the aqueous cleavage of the Si-O bond of Si(OH)F2-OSiH3 (a cluster model of SiO2) by HF (6 further explicit waters, etchant at 1 mol/L, associative path) was studied in B3LYP-D4/C-PCM (remark: this method missed its lab check), where its ΔG at 25 °C from the lower to the upper of the two points defining the ωB97M-V barrier equals 48.2 kJ mol⁻¹.

Within CCSD(T)//ωB97X-D3(BJ), the gas-phase dissociative electron attachment e⁻ + HfCl2(OiPr) → HfCl(OiPr) + Cl⁻ (remark: not checked against measurements; the spin-orbit correction may lower a closed shell slightly too much) is found to have a 0 K thermochemical threshold energy of 1.46 eV.

Within RPBE ΔSCF on r2SCAN+rVV10 geometries, a Zr atom (bonded to 3 N and 5 C, and to N of the surface) of intact adsorbed ZrCp(NMe2)3 on bare cubic TaN(100), distorted (coverage 0.65 per nm²) (remark: not checked against measurements; the thin slab distorts; the surface is metastable, as it has a lower form; the slab is probably too thin, so it may be 0.4 eV off; less sure for a transition metal in a compound) is found to have a core-level Zr 3d5/2 binding-energy shift (relative to Zr bonded to 3 N and 5 C in gaseous ZrCp(NMe2)3, after adding the adsorbate-free surface's work function) of -1.64 eV.

The etch step *Al + *OH + HI(g) → *Al-I + H2O(g) (HI turning OH into H2O) on amorphous Al2O3 with 7.2 OH per nm² (1.11 nm² cell) was studied in rev-vdW-DF2//r2SCAN+rVV10 (remark: not checked against measurements; one patch of a glass that a learned potential made; the surface is metastable, as it has a lower form), where its pre-reaction adsorption energy, negative for a bound state equals -0.42 eV and its E<sub>rxn</sub> at the best site found, isolated reactants to isolated products equals -0.39 eV.